DFT results

Calculations on Cl4 Mo1 (P-1) with r2SCAN+U+rVV10 yield an energy of formation of -1.03 eV per atom. Experiment gives Cl4 Mo1 (phase not stated) a formation enthalpy of -477 kJ/mol (298 K). With PBE, we obtain for CrMnGaC (R3m) a net moment of 0.50 μB per atom. With r2SCAN+U, we obtain for Fe3 K1 O5 (R32) a density of 4.52 g/cm³ and an energy above competing phases of 15 meV/atom. With r2SCAN+rVV10, we obtain for Cs3Mo5S10F3 (C2) an energy of formation of -1.48 eV per atom. Calculations on LiEuInS3 (Cmcm) with r2SCAN+rVV10 (remark: the magnetic order is undecided) yield a largest atomic moment of 6.85 μB, a magnetisation of 0.63 T, a size of the spin polarisation at Fermi level of 91 % and a lead of parallel spins over the best other order of 1 meV per magnetic atom. With r²SCAN, we obtain for I6 Pb2 Pt1 (P21/c) a volume of 37.8 Å³ per atom. With r2SCAN+U+rVV10, we obtain for Cl4 Fe1 Rb1 (R3) a net moment of 0.00 μB per atom. With r²SCAN, we obtain for Co9 Fe2 Ni6 Th2 (R-3m) a net moment of 1.18 μB per atom. With PBEsol, we obtain for Ag1 Cu1 S1 (Pnma) an energy of formation of -0.11 eV per atom. Calculations on Ag1 P1 Sr1 (P63/mmc) with HSE06 yield a net moment of 0.00 μB per atom. With r2SCAN+U, we obtain for Co1 Ir1 O6 Sr2 (P-1) an energy of formation of -2.03 eV per atom. With r²SCAN, we obtain for Eu1 O3 Si1 (P212121) a shear modulus of 35 GPa and a Young's modulus of 88 GPa. With r²SCAN, we obtain for Fe1 O3 Tl1 (Pnma) a calculated least direct gap of 0.73 eV. Calculations on Al5 Nb3 Ni8 (Pm-3m) with PBE yield an energy of formation of -0.46 eV per atom. Calculations on K2NaSc3Zr2O10 (Cm) with r2SCAN+rVV10 yield a shear modulus of 36 GPa and a Young's modulus of 93 GPa. Calculations on NaBe(CO3)(OH) (P21) with r2SCAN+rVV10 yield an energy of formation of -1.95 eV per atom. Calculations on N1 Na1 Se1 Zr1 (Pmmn) with GW (G0W0 from r2SCAN) yield a calculated band gap of 2.53 eV. With r2SCAN+U, we obtain for Cr1 Cu1 Fe4 O8 (C2/m) an energy of formation of -1.65 eV per atom. Calculations on N3 Ta1 Th1 (Pnma) with PBE yield a volume of 13.2 Å³ per atom. Calculations on Al1 La1 Pt1 (P213) with r²SCAN yield a volume of 24.2 Å³ per atom. Calculations on RbNb3O2N4 (C2/c) with r2SCAN+rVV10 yield a net moment of 0.00 μB per atom. With r2SCAN+rVV10, we obtain for I3 Sb1 Se2 Sn2 (Cmc21) a calculated least direct gap of 1.34 eV. With r²SCAN, we obtain for Cu2 Ge2 Sr1 (P4/nmm) a volume of 18.4 Å³ per atom. With r2SCAN+rVV10, we obtain for Co1 K1 Na1 O3 (Cc) an energy of formation of -1.47 eV per atom. Calculations on Ba2Lu3F13 (C2/m) with PBE yield an energy of formation of -3.92 eV per atom. Calculations on Pb1 Pd2 Tb2 (P4/mbm) with PBE yield an energy of formation of -0.83 eV per atom. Calculations on GdCoIr2B2 (P6/mmm) with r²SCAN yield a bulk modulus of 241 GPa. Calculations on Co1 N1 S1 (Pca21) with r²SCAN yield a net moment of 0.00 μB per atom. With r²SCAN, we obtain for Cr1 F6 Na1 V1 (R3) a volume of 12.8 Å³ per atom. With r²SCAN, we obtain for Au1 B2 Fe3 (P6/mmm) a volume of 10.9 Å³ per atom. With r²SCAN, we obtain for La1 Na1 O6 Tc2 (R32) a largest atomic moment of 1.47 μB, a magnetisation of 0.00 T and a lead of parallel spins over the best other order of -324 meV per magnetic atom. With r²SCAN, we obtain for Al2 C3 Cr4 V1 (R-3m) (spin-restricted) an energy of formation of -0.14 eV per atom.